Computed values

crystal	space group	case	method	remark	nearest-neighbor Au-As distance (charge state -2) [angstrom]	Au off-site displacement, q = -2 [angstrom]
ordered Ga0.875Al0.125As	F-43m	Au_Al center, alloy with an ordered atomic arrangement	DD-RSH-CAM	this charge state isn't settled	2.47	0.04